Relaxed structures from a DFT study of an adlayer of CH3C on Al/Cu-terminated η2-CuAl(001) (axes b < c < a)

They can include metastable forms and reference structures, such as a clean host or a free molecule. Learned potentials proposed many of the starting structures, and made any amorphous part.

A slab (Al60C22Cu55H33), relaxed in rev-vdW-DF2 with the first 80 atoms held:
170
Lattice="11.861 0 0 -5.7262 10.3872 0 0 0 27.5" pbc="T T F"
Al 3.222 1.439 6
Cu 5.719 1.651 6.026
Al -0.295 3.516 6
Cu 2.202 3.728 6.026
Al 8.048 5.594 6
Cu -1.315 5.806 6.026
Al 4.531 7.671 6
Cu 7.028 7.883 6.026
Al 1.013 9.749 6
Cu 3.511 9.961 6.026
Al 8.217 1.863 6.053
Al 4.699 3.94 6.053
Al 1.182 6.018 6.053
Al -2.335 8.095 6.053
Al 6.008 10.173 6.053
Cu 1.074 1.818 7.314
Cu 9.417 3.895 7.314
Cu 5.9 5.973 7.314
Cu 2.382 8.05 7.314
Cu -1.135 10.128 7.314
Cu 10.333 1.429 7.399
Cu 6.815 3.507 7.399
Cu 3.298 5.584 7.399
Cu -0.219 7.662 7.399
Cu -3.737 9.739 7.399
Al 5.745 1.694 8.638
Al 2.228 3.772 8.638
Al -1.29 5.849 8.638
Al 7.054 7.926 8.638
Al 3.536 10.004 8.638
Al 2.954 0.985 8.86
Al -0.563 3.063 8.86
Al 7.78 5.14 8.86
Al 4.263 7.217 8.86
Al 0.745 9.295 8.86
Al 0.163 0.276 9.083
Al 8.507 2.353 9.083
Al 4.989 4.431 9.083
Al 1.472 6.508 9.083
Al -2.046 8.586 9.083
Cu 7.436 0.541 10.321
Cu 3.919 2.618 10.321
Cu 0.401 4.696 10.321
Cu -3.116 6.773 10.321
Cu 5.227 8.851 10.321
Cu 4.834 0.152 10.406
Cu 1.317 2.229 10.406
Cu -2.201 4.307 10.406
Cu 6.143 6.384 10.406
Cu 2.625 8.462 10.406
Al 9.552 0.107 11.668
Cu 0.189 0.319 11.694
Al 2.686 0.531 11.72
Al 6.035 2.185 11.668
Cu 8.532 2.397 11.694
Al -0.832 2.608 11.72
Al 2.517 4.262 11.668
Cu 5.015 4.474 11.694
Al 7.512 4.686 11.72
Al -1 6.34 11.668
Cu 1.497 6.551 11.694
Al 3.995 6.763 11.72
Al -4.518 8.417 11.668
Cu -2.02 8.629 11.694
Al 0.477 8.841 11.72
Cu 7.404 0.486 12.982
Cu 3.886 2.564 12.982
Cu 0.369 4.641 12.982
Cu -3.148 6.718 12.982
Cu 5.195 8.796 12.982
Cu 4.802 0.097 13.067
Cu 1.284 2.175 13.067
Cu -2.233 4.252 13.067
Cu 6.111 6.33 13.067
Cu 2.593 8.407 13.067
Al 0.214 0.362 14.305
Al 8.557 2.44 14.305
Al 5.04 4.517 14.305
Al 1.523 6.595 14.305
Al -1.995 8.672 14.305
Al 5.782 1.729 14.508
Al 7.075 7.915 14.533
Al 2.148 3.773 14.602
Al -1.199 5.817 14.58
Al 3.49 9.99 14.582
Al 7.776 5.105 14.736
Al 2.948 0.977 14.783
Al 4.317 7.281 14.804
Al 0.707 9.337 14.797
Al -0.514 3.193 14.873
Cu 3.29 5.433 15.781
Cu -2.908 7.021 15.788
Cu 10.203 1.355 15.882
Cu 4.073 2.965 15.939
Cu 5.465 9.234 15.911
Cu 6.579 3.409 16.096
Cu -0.414 7.559 16.082
Cu -3.824 9.502 16.125
Cu 7.597 0.718 16.163
Cu 0.742 5.208 16.32
Al 5.494 1.275 17.236
Cu 2.828 1.178 17.343
Cu 7.945 5.095 17.295
Cu 1.333 8.706 17.293
Al 0.162 0.745 17.518
Al 8.978 2.699 17.54
Cu 4.998 7.53 17.535
Al 3.614 9.772 17.458
Cu -0.37 3.368 17.555
Al 2.316 3.651 17.676
Al 4.925 4.926 17.68
C 0.553 6.771 17.743
Al -1.833 9.028 17.747
C 6.613 9.127 17.711
C 7.083 2.347 17.793
Al -1.576 6.189 17.881
Al 2.59 6.441 17.943
Al 7.689 7.467 17.932
C 10.129 1.048 18.104
C 1.236 2.173 18.323
C -2.097 4.343 18.298
C 6.354 6.064 18.363
C 4.33 0.38 18.469
C 3.069 8.256 18.514
C 3.322 4.81 18.872
C -2.477 7.617 18.938
C 6.609 2.654 19.233
H 5.532 2.907 19.314
C 0.411 6.646 19.302
C 6.685 9.377 19.265
H -4.27 9.949 19.525
C 9.885 1.339 19.611
H 7.149 3.511 19.657
H -0.398 5.999 19.696
H 5.816 9.916 19.672
C -2.256 4.398 19.85
H 1.307 6.189 19.771
H 0.268 7.629 19.772
H 8.842 1.608 19.857
H 6.77 1.796 19.91
C 1.234 2.226 19.874
C 6.338 6.035 19.92
H 6.732 8.451 19.865
C 4.316 0.564 19.981
H 10.526 2.127 20.02
C 3.003 8.508 20.035
H 10.078 0.434 20.211
H -2.674 5.361 20.169
H 4.291 1.623 20.283
H 2.253 2.219 20.285
H 0.756 3.146 20.252
H 8.947 3.632 20.283
H 5.598 6.746 20.328
H 2.474 9.441 20.298
H 0.703 1.389 20.353
H -1.29 4.281 20.378
C 3.358 4.739 20.405
H 6.072 5.058 20.351
H 7.312 6.308 20.361
H 3.451 0.083 20.46
H 5.215 0.128 20.458
C -2.357 7.842 20.457
H 4.018 8.593 20.463
H 2.513 7.702 20.605
H 3.953 3.885 20.778
H -1.399 8.302 20.755
H 2.356 4.619 20.852
H 3.798 5.638 20.864
H -3.138 8.509 20.861
H -2.426 6.915 21.053

A slab (Al60C22Cu55H33), relaxed in rev-vdW-DF2 with the first 80 atoms held:
170
Lattice="11.861 0 0 -5.7262 10.3872 0 0 0 27.5" pbc="T T F"
Al 3.222 1.439 6
Cu 5.719 1.651 6.026
Al -0.295 3.516 6
Cu 2.202 3.728 6.026
Al 8.048 5.594 6
Cu -1.315 5.806 6.026
Al 4.531 7.671 6
Cu 7.028 7.883 6.026
Al 1.013 9.749 6
Cu 3.511 9.961 6.026
Al 8.217 1.863 6.053
Al 4.699 3.94 6.053
Al 1.182 6.018 6.053
Al -2.335 8.095 6.053
Al 6.008 10.173 6.053
Cu 1.074 1.818 7.314
Cu 9.417 3.895 7.314
Cu 5.9 5.973 7.314
Cu 2.382 8.05 7.314
Cu -1.135 10.128 7.314
Cu 10.333 1.429 7.399
Cu 6.815 3.507 7.399
Cu 3.298 5.584 7.399
Cu -0.219 7.662 7.399
Cu -3.737 9.739 7.399
Al 5.745 1.694 8.638
Al 2.228 3.772 8.638
Al -1.29 5.849 8.638
Al 7.054 7.926 8.638
Al 3.536 10.004 8.638
Al 2.954 0.985 8.86
Al -0.563 3.063 8.86
Al 7.78 5.14 8.86
Al 4.263 7.217 8.86
Al 0.745 9.295 8.86
Al 0.163 0.276 9.083
Al 8.507 2.353 9.083
Al 4.989 4.431 9.083
Al 1.472 6.508 9.083
Al -2.046 8.586 9.083
Cu 7.436 0.541 10.321
Cu 3.919 2.618 10.321
Cu 0.401 4.696 10.321
Cu -3.116 6.773 10.321
Cu 5.227 8.851 10.321
Cu 4.834 0.152 10.406
Cu 1.317 2.229 10.406
Cu -2.201 4.307 10.406
Cu 6.143 6.384 10.406
Cu 2.625 8.462 10.406
Al 9.552 0.107 11.668
Cu 0.189 0.319 11.694
Al 2.686 0.531 11.72
Al 6.035 2.185 11.668
Cu 8.532 2.397 11.694
Al -0.832 2.608 11.72
Al 2.517 4.262 11.668
Cu 5.015 4.474 11.694
Al 7.512 4.686 11.72
Al -1 6.34 11.668
Cu 1.497 6.551 11.694
Al 3.995 6.763 11.72
Al -4.518 8.417 11.668
Cu -2.02 8.629 11.694
Al 0.477 8.841 11.72
Cu 7.404 0.486 12.982
Cu 3.886 2.564 12.982
Cu 0.369 4.641 12.982
Cu -3.148 6.718 12.982
Cu 5.195 8.796 12.982
Cu 4.802 0.097 13.067
Cu 1.284 2.175 13.067
Cu -2.233 4.252 13.067
Cu 6.111 6.33 13.067
Cu 2.593 8.407 13.067
Al 0.214 0.362 14.305
Al 8.557 2.44 14.305
Al 5.04 4.517 14.305
Al 1.523 6.595 14.305
Al -1.995 8.672 14.305
Al -1.252 5.891 14.492
Al 5.848 1.571 14.603
Al 2.215 3.772 14.558
Al 7.075 7.893 14.578
Al 3.505 10.075 14.599
Al 4.258 7.236 14.682
Al 2.943 0.945 14.799
Al -0.598 3.121 14.791
Al 7.852 5.184 14.845
Al 0.854 9.33 14.838
Cu 4.189 2.856 15.807
Cu 6.649 3.422 15.818
Cu 3.168 5.494 15.929
Cu 5.368 9.113 15.863
Cu -2.843 7.091 15.988
Cu -0.283 7.539 15.988
Cu 0.672 5.03 16.121
Cu 10.311 1.272 16.151
Cu -3.964 9.562 16.162
Cu 7.715 1.057 16.303
Al -1.459 5.317 17.248
Al -1.748 9.062 17.234
Cu -0.111 3.021 17.257
Cu 4.472 7.037 17.268
Cu 3.063 1.111 17.386
Al 2.478 3.604 17.381
Al 1.929 7.149 17.382
Cu 0.804 9.575 17.429
Al 5.572 1.732 17.676
C 0.138 6.45 17.714
Al 0.466 0.675 17.793
C 9.117 1.528 17.762
Al 8.011 3.238 17.919
Al 5.464 4.62 17.895
C -3.402 8.172 17.942
Al 3.975 9.872 17.945
C 3.51 5.235 18.031
Cu 7.991 6.136 17.967
Al 6.452 8.315 18.037
C 4.812 0.048 18.32
C 1.498 2.258 18.39
C 2.448 8.735 18.404
C 6.061 6.423 18.528
C 9.186 4.653 18.601
C 6.235 3.089 18.891
C 5.689 9.827 19.009
C -0.318 6.799 19.144
C 9.165 1.462 19.314
H -1.408 6.768 19.273
H 0.006 7.813 19.417
H 1.854 5.439 19.505
C 2.955 5.464 19.455
C -3.316 8.532 19.468
H -3.269 9.623 19.609
H 10.066 1.978 19.679
H 9.176 0.469 19.804
H 8.29 1.953 19.782
C 4.877 0.049 19.861
C 1.571 2.375 19.928
H 0.091 6.108 19.902
H 3.273 6.41 19.911
C 2.322 8.684 19.942
H -2.431 8.104 19.96
C -2.376 4.601 20.1
H 3.303 4.662 20.13
C 5.852 6.425 20.056
H -4.174 8.181 20.066
H 5.798 0.524 20.228
H 4.04 0.607 20.316
H 2.601 2.568 20.275
H 0.948 3.202 20.315
H -1.381 4.173 20.327
H 1.707 7.864 20.344
H -0.865 9.428 20.304
H 1.875 9.614 20.341
H 1.239 1.464 20.446
C 6.148 3.09 20.427
H 5.312 5.548 20.442
H 5.313 7.316 20.419
H 3.306 8.591 20.434
C 5.72 9.987 20.539
H -2.388 5.597 20.58
H 6.827 6.415 20.58
H 8.752 3.994 20.657
H 5.104 3.051 20.792
H 11.124 0.596 20.888
H 6.651 2.222 20.893
H 6.607 3.979 20.887
H -5.135 9.834 20.967
H 5.066 9.268 21.063

A slab (Al60C22Cu55H33), relaxed in rev-vdW-DF2 with the first 80 atoms held:
170
Lattice="11.861 0 0 -5.7262 10.3872 0 0 0 27.5" pbc="T T F"
Al 3.222 1.439 6
Cu 5.719 1.651 6.026
Al -0.295 3.516 6
Cu 2.202 3.728 6.026
Al 8.048 5.594 6
Cu -1.315 5.806 6.026
Al 4.531 7.671 6
Cu 7.028 7.883 6.026
Al 1.013 9.749 6
Cu 3.511 9.961 6.026
Al 8.217 1.863 6.053
Al 4.699 3.94 6.053
Al 1.182 6.018 6.053
Al -2.335 8.095 6.053
Al 6.008 10.173 6.053
Cu 1.074 1.818 7.314
Cu 9.417 3.895 7.314
Cu 5.9 5.973 7.314
Cu 2.382 8.05 7.314
Cu -1.135 10.128 7.314
Cu 10.333 1.429 7.399
Cu 6.815 3.507 7.399
Cu 3.298 5.584 7.399
Cu -0.219 7.662 7.399
Cu -3.737 9.739 7.399
Al 5.745 1.694 8.638
Al 2.228 3.772 8.638
Al -1.29 5.849 8.638
Al 7.054 7.926 8.638
Al 3.536 10.004 8.638
Al 2.954 0.985 8.86
Al -0.563 3.063 8.86
Al 7.78 5.14 8.86
Al 4.263 7.217 8.86
Al 0.745 9.295 8.86
Al 0.163 0.276 9.083
Al 8.507 2.353 9.083
Al 4.989 4.431 9.083
Al 1.472 6.508 9.083
Al -2.046 8.586 9.083
Cu 7.436 0.541 10.321
Cu 3.919 2.618 10.321
Cu 0.401 4.696 10.321
Cu -3.116 6.773 10.321
Cu 5.227 8.851 10.321
Cu 4.834 0.152 10.406
Cu 1.317 2.229 10.406
Cu -2.201 4.307 10.406
Cu 6.143 6.384 10.406
Cu 2.625 8.462 10.406
Al 9.552 0.107 11.668
Cu 0.189 0.319 11.694
Al 2.686 0.531 11.72
Al 6.035 2.185 11.668
Cu 8.532 2.397 11.694
Al -0.832 2.608 11.72
Al 2.517 4.262 11.668
Cu 5.015 4.474 11.694
Al 7.512 4.686 11.72
Al -1 6.34 11.668
Cu 1.497 6.551 11.694
Al 3.995 6.763 11.72
Al -4.518 8.417 11.668
Cu -2.02 8.629 11.694
Al 0.477 8.841 11.72
Cu 7.404 0.486 12.982
Cu 3.886 2.564 12.982
Cu 0.369 4.641 12.982
Cu -3.148 6.718 12.982
Cu 5.195 8.796 12.982
Cu 4.802 0.097 13.067
Cu 1.284 2.175 13.067
Cu -2.233 4.252 13.067
Cu 6.111 6.33 13.067
Cu 2.593 8.407 13.067
Al 0.214 0.362 14.305
Al 8.557 2.44 14.305
Al 5.04 4.517 14.305
Al 1.523 6.595 14.305
Al -1.995 8.672 14.305
Al 5.764 1.747 14.492
Al 2.234 3.76 14.559
Al -1.446 5.88 14.601
Al 7.131 7.933 14.599
Al 3.498 10.006 14.578
Al 4.281 7.222 14.682
Al 3.022 0.983 14.791
Al -0.594 3.033 14.798
Al 7.759 5.253 14.839
Al 0.75 9.379 14.846
Cu 0.479 5.047 15.807
Cu -0.213 7.474 15.818
Cu 3.281 5.428 15.929
Cu 5.39 9.1 15.864
Cu 7.584 0.933 15.99
Cu 6.738 3.392 15.988
Cu 4.082 3.016 16.12
Cu 10.288 1.144 16.165
Cu -3.863 9.644 16.151
Cu -2.798 7.265 16.3
Al 5.362 1.286 17.247
Al 8.782 2.849 17.23
Cu 2.697 1.365 17.256
Cu 4.008 7.314 17.27
Cu -0.504 3.219 17.384
Al 1.96 3.91 17.382
Al 5.323 5.137 17.387
Cu 7.995 5.33 17.431
C 5.582 3.231 17.716
Al -1.17 5.716 17.676
Al 0.368 0.731 17.794
C -3.063 8.716 17.761
C 8.812 0.971 17.935
Al 1.413 7.015 17.894
Al 6.729 8.244 17.946
Al -1.031 8.578 17.915
C 2.893 5.598 18.032
Al 4.168 9.663 18.037
Cu 1.521 9.971 17.977
C -2.282 4.241 18.32
C 1.251 2.402 18.39
C 6.462 6.359 18.405
C 2.699 8.411 18.53
C -0.356 10.287 18.6
C -0.299 6.952 18.89
C 5.861 9.723 19.01
C 6.111 3 19.145
H 6.61 2.031 19.275
C -3.145 8.726 19.313
H 6.844 3.774 19.415
C 9.084 1.222 19.461
H 3.871 4.246 19.51
C 3.36 5.223 19.457
H 10.018 1.786 19.603
H -3.122 9.764 19.679
H -2.295 8.191 19.78
H -4.022 8.261 19.805
C 1.319 2.522 19.929
H 5.31 3.029 19.906
C -2.311 4.299 19.861
H 4.033 5.959 19.915
C 6.48 6.223 19.944
H 8.283 1.794 19.951
C 5.169 0.138 20.098
H 9.187 0.301 20.061
H 2.488 5.139 20.13
C 2.806 8.227 20.058
H -2.338 5.335 20.227
H 4.315 0.806 20.318
H 2.345 2.379 20.315
H 0.986 3.516 20.275
H -1.419 3.835 20.316
H 8.674 3.799 20.305
H 6.061 5.288 20.345
H 7.51 6.285 20.342
H 0.684 1.789 20.446
C -0.255 6.883 20.426
H 5.92 7.038 20.436
H 2.301 7.33 20.444
H 3.848 8.185 20.417
C 5.987 9.828 20.54
H 6.046 0.605 20.583
H 2.329 9.075 20.586
H -0.743 9.591 20.654
H 0.22 5.953 20.794
H -1.257 6.9 20.893
H 0.298 7.718 20.882
H -4.846 10.028 20.889
H 11.091 0.246 20.969
H 5.675 8.907 21.064

A slab (Al60C24Cu55H36), relaxed in rev-vdW-DF2 with the first 80 atoms held:
175
Lattice="11.861 0 0 -5.7262 10.3872 0 0 0 27.5" pbc="T T F"
Al 3.222 1.439 6
Cu 5.719 1.651 6.026
Al -0.295 3.516 6
Cu 2.202 3.728 6.026
Al 8.048 5.594 6
Cu -1.315 5.806 6.026
Al 4.531 7.671 6
Cu 7.028 7.883 6.026
Al 1.013 9.749 6
Cu 3.511 9.961 6.026
Al 8.217 1.863 6.053
Al 4.699 3.94 6.053
Al 1.182 6.018 6.053
Al -2.335 8.095 6.053
Al 6.008 10.173 6.053
Cu 1.074 1.818 7.314
Cu 9.417 3.895 7.314
Cu 5.9 5.973 7.314
Cu 2.382 8.05 7.314
Cu -1.135 10.128 7.314
Cu 10.333 1.429 7.399
Cu 6.815 3.507 7.399
Cu 3.298 5.584 7.399
Cu -0.219 7.662 7.399
Cu -3.737 9.739 7.399
Al 5.745 1.694 8.638
Al 2.228 3.772 8.638
Al -1.29 5.849 8.638
Al 7.054 7.926 8.638
Al 3.536 10.004 8.638
Al 2.954 0.985 8.86
Al -0.563 3.063 8.86
Al 7.78 5.14 8.86
Al 4.263 7.217 8.86
Al 0.745 9.295 8.86
Al 0.163 0.276 9.083
Al 8.507 2.353 9.083
Al 4.989 4.431 9.083
Al 1.472 6.508 9.083
Al -2.046 8.586 9.083
Cu 7.436 0.541 10.321
Cu 3.919 2.618 10.321
Cu 0.401 4.696 10.321
Cu -3.116 6.773 10.321
Cu 5.227 8.851 10.321
Cu 4.834 0.152 10.406
Cu 1.317 2.229 10.406
Cu -2.201 4.307 10.406
Cu 6.143 6.384 10.406
Cu 2.625 8.462 10.406
Al 9.552 0.107 11.668
Cu 0.189 0.319 11.694
Al 2.686 0.531 11.72
Al 6.035 2.185 11.668
Cu 8.532 2.397 11.694
Al -0.832 2.608 11.72
Al 2.517 4.262 11.668
Cu 5.015 4.474 11.694
Al 7.512 4.686 11.72
Al -1 6.34 11.668
Cu 1.497 6.551 11.694
Al 3.995 6.763 11.72
Al -4.518 8.417 11.668
Cu -2.02 8.629 11.694
Al 0.477 8.841 11.72
Cu 7.404 0.486 12.982
Cu 3.886 2.564 12.982
Cu 0.369 4.641 12.982
Cu -3.148 6.718 12.982
Cu 5.195 8.796 12.982
Cu 4.802 0.097 13.067
Cu 1.284 2.175 13.067
Cu -2.233 4.252 13.067
Cu 6.111 6.33 13.067
Cu 2.593 8.407 13.067
Al 0.214 0.362 14.305
Al 8.557 2.44 14.305
Al 5.04 4.517 14.305
Al 1.523 6.595 14.305
Al -1.995 8.672 14.305
Al 2.267 3.804 14.489
Al 3.575 9.99 14.534
Al 5.709 1.703 14.587
Al -1.398 5.954 14.622
Al 7.093 7.868 14.611
Al 2.968 1.047 14.726
Al -0.605 2.999 14.698
Al 0.761 9.236 14.687
Al 7.777 5.17 14.779
Al 4.319 7.301 14.88
Cu 0.486 4.969 15.728
Cu 7.588 0.809 15.812
Cu -3.788 9.622 15.803
Cu 4.124 3.021 15.975
Cu 6.763 3.321 16.048
Cu 3.211 5.473 15.999
Cu 5.591 9.235 16.047
Cu 10.175 1.204 16.086
Cu -0.216 7.495 16.171
Cu -2.943 7.247 16.369
Cu 0.038 9.848 16.969
Cu 2.887 1.358 17.212
Cu -0.566 3.182 17.233
Al 1.874 3.581 17.222
Cu 7.898 4.919 17.447
Al 8.712 2.426 17.708
Al -1.379 5.65 17.664
C 4.72 10.253 17.7
Al 0.661 0.265 17.798
Cu 4.407 8.153 17.756
Al 6.024 1.756 17.909
Al 4.853 5.332 17.86
Al -2.459 9.401 17.869
C 6.104 3.823 18.005
Al 1.847 6.689 17.979
Al 2.686 10.029 17.957
C 2.829 5.006 18.12
C 4.489 0.541 18.203
C 1 2.16 18.233
C -0.056 6.966 18.185
Al 7.042 7.8 18.15
C -3.216 6.532 18.258
C -2.053 3.906 18.415
C 2.774 8.213 18.804
C 7.683 1.216 18.897
C 5.399 6.925 18.866
C -4.051 9.389 19.03
C 10.574 0.179 19.234
C -0.343 7.941 19.305
H -1.402 8.303 19.344
H 0.272 8.854 19.269
H 10.55 1.259 19.41
H 3.566 3.431 19.525
C 6.532 3.929 19.5
C 3.338 4.509 19.512
C 1.058 2.462 19.739
H 7.486 3.445 19.733
H 5.758 10.168 19.719
C 4.501 0.728 19.752
H 6.603 4.974 19.829
C -2.947 6.532 19.767
H 4.033 10.127 19.832
C -1.867 3.806 19.934
H 4.225 5.021 19.927
H 0.935 3.533 19.962
H 3.483 0.88 20.134
H 5.075 1.606 20.11
H -1.922 6.26 20.063
H 2.015 2.158 20.191
H 5.787 3.463 20.175
H -3.138 7.506 20.229
H 0.277 1.943 20.317
H 10.169 2.77 20.26
H -1.015 4.399 20.311
H 2.559 4.695 20.269
H 8.255 5.815 20.281
H -0.193 7.475 20.301
C 2.651 8.077 20.309
H -0.798 10.261 20.306
C 7.679 1.096 20.432
C 5.468 7.06 20.38
H 9.11 4.126 20.506
C -4.018 9.588 20.553
H 2.647 7.033 20.678
H 5.335 8.098 20.723
H 1.71 8.525 20.663
H 7.195 0.165 20.772
H 6.456 6.757 20.771
H 1.596 0.252 20.863
H 8.69 1.09 20.879
H 7.133 1.905 20.945
H 4.732 6.455 20.94
H 3.44 8.606 20.876
H -3.061 9.264 21.005
H -4.807 9.039 21.093

A slab (Al60C24Cu55H36), relaxed in rev-vdW-DF2 with the first 80 atoms held:
175
Lattice="11.861 0 0 -5.7262 10.3872 0 0 0 27.5" pbc="T T F"
Al 3.222 1.439 6
Cu 5.719 1.651 6.026
Al -0.295 3.516 6
Cu 2.202 3.728 6.026
Al 8.048 5.594 6
Cu -1.315 5.806 6.026
Al 4.531 7.671 6
Cu 7.028 7.883 6.026
Al 1.013 9.749 6
Cu 3.511 9.961 6.026
Al 8.217 1.863 6.053
Al 4.699 3.94 6.053
Al 1.182 6.018 6.053
Al -2.335 8.095 6.053
Al 6.008 10.173 6.053
Cu 1.074 1.818 7.314
Cu 9.417 3.895 7.314
Cu 5.9 5.973 7.314
Cu 2.382 8.05 7.314
Cu -1.135 10.128 7.314
Cu 10.333 1.429 7.399
Cu 6.815 3.507 7.399
Cu 3.298 5.584 7.399
Cu -0.219 7.662 7.399
Cu -3.737 9.739 7.399
Al 5.745 1.694 8.638
Al 2.228 3.772 8.638
Al -1.29 5.849 8.638
Al 7.054 7.926 8.638
Al 3.536 10.004 8.638
Al 2.954 0.985 8.86
Al -0.563 3.063 8.86
Al 7.78 5.14 8.86
Al 4.263 7.217 8.86
Al 0.745 9.295 8.86
Al 0.163 0.276 9.083
Al 8.507 2.353 9.083
Al 4.989 4.431 9.083
Al 1.472 6.508 9.083
Al -2.046 8.586 9.083
Cu 7.436 0.541 10.321
Cu 3.919 2.618 10.321
Cu 0.401 4.696 10.321
Cu -3.116 6.773 10.321
Cu 5.227 8.851 10.321
Cu 4.834 0.152 10.406
Cu 1.317 2.229 10.406
Cu -2.201 4.307 10.406
Cu 6.143 6.384 10.406
Cu 2.625 8.462 10.406
Al 9.552 0.107 11.668
Cu 0.189 0.319 11.694
Al 2.686 0.531 11.72
Al 6.035 2.185 11.668
Cu 8.532 2.397 11.694
Al -0.832 2.608 11.72
Al 2.517 4.262 11.668
Cu 5.015 4.474 11.694
Al 7.512 4.686 11.72
Al -1 6.34 11.668
Cu 1.497 6.551 11.694
Al 3.995 6.763 11.72
Al -4.518 8.417 11.668
Cu -2.02 8.629 11.694
Al 0.477 8.841 11.72
Cu 7.404 0.486 12.982
Cu 3.886 2.564 12.982
Cu 0.369 4.641 12.982
Cu -3.148 6.718 12.982
Cu 5.195 8.796 12.982
Cu 4.802 0.097 13.067
Cu 1.284 2.175 13.067
Cu -2.233 4.252 13.067
Cu 6.111 6.33 13.067
Cu 2.593 8.407 13.067
Al 0.214 0.362 14.305
Al 8.557 2.44 14.305
Al 5.04 4.517 14.305
Al 1.523 6.595 14.305
Al -1.995 8.672 14.305
Al -1.254 5.924 14.475
Al 7.095 7.874 14.529
Al 5.76 1.69 14.55
Al 3.504 9.987 14.613
Al 2.941 0.937 14.706
Al 2.051 3.84 14.735
Al 4.268 7.203 14.654
Al -0.629 3.252 14.829
Al 7.784 5.135 14.759
Al 0.765 9.381 14.867
Cu 4.033 2.881 15.781
Cu 5.423 9.121 15.769
Cu 10.332 1.315 15.95
Cu 7.74 0.953 15.984
Cu 3.407 5.378 16.028
Cu -0.248 7.514 15.969
Cu -3.94 9.545 16.02
Cu 6.573 3.395 16.114
Cu -2.888 7.06 16.096
Cu 1.215 5.157 17.026
Al -1.29 5.286 17.128
Cu 2.951 0.894 17.236
Cu 4.223 7.591 17.202
Al -1.564 9.083 17.228
Cu 0.032 2.917 17.252
Cu 7.748 5.284 17.305
Al 8.834 2.806 17.486
Cu 0.738 10.257 17.591
Al 0.09 0.313 17.737
C 6.984 2.017 17.662
Al 1.66 7.724 17.657
Al 6.685 7.74 17.683
C -3.322 8.419 17.687
C 0.01 6.624 17.814
Al 2.557 3.225 17.858
Al 4.907 4.923 17.948
C 2.971 6.182 17.86
Al 3.608 10.044 17.907
Al 5.035 2.033 17.969
C 10.162 1.48 18.114
C 1.405 1.662 18.374
C 9.249 4.525 18.361
C 4.659 0.138 18.484
C 5.324 9.017 18.48
C 6.443 5.977 18.591
C 2.005 9.283 18.792
C 4.163 3.456 19.004
C 7.151 2.202 19.213
C -0.415 6.963 19.245
C -3.506 8.586 19.216
C 2.808 6.044 19.395
H -1.487 6.819 19.419
H 7.342 3.254 19.472
H -0.181 8.004 19.51
H -3.521 9.651 19.48
H 7.954 1.579 19.629
C 10.522 1.748 19.598
H -4.436 8.177 19.644
H 2.212 5.166 19.693
H 6.262 1.922 19.813
H -0.834 2.705 19.767
H 2.297 6.925 19.824
H -2.709 8.108 19.8
C 1.573 1.748 19.912
C -2.418 4.636 19.863
H 3.76 5.972 19.948
H 11.164 0.978 20.047
H 0.11 6.329 19.982
C 5.067 8.845 19.999
C -1.181 10.362 19.997
C 6.588 5.911 20.105
H 9.617 1.767 20.229
H 2.617 1.903 20.191
H -1.356 4.557 20.152
H 4.576 7.893 20.245
H -2.749 5.611 20.251
C 1.864 9.335 20.304
H 3.623 0.43 20.385
H 1.023 2.591 20.365
H -1.195 9.323 20.358
H 4.424 9.631 20.423
H 5.367 0.47 20.542
H 1.23 0.848 20.453
C 4.251 3.467 20.545
H 8.908 3.875 20.454
H 6.781 4.887 20.457
H 7.392 6.537 20.525
H 5.666 6.23 20.625
H 5.999 8.882 20.592
H 0.884 8.996 20.675
H 2.029 10.338 20.741
H 2.599 8.678 20.8
H 5.166 3.949 20.916
H 4.257 2.461 20.996
H 3.413 4.001 21.027
